| Crystal | Space group | System | Method | Average H–Si bond length over 3 bonds to the defect H [angstrom] |
|---|---|---|---|---|
| 4H-SiC | P63mc | As on Si's site next to interstitial H, 4H polytype, charge 0, Cs symmetry | PBEsol at r2SCAN's lattice | 1.812 |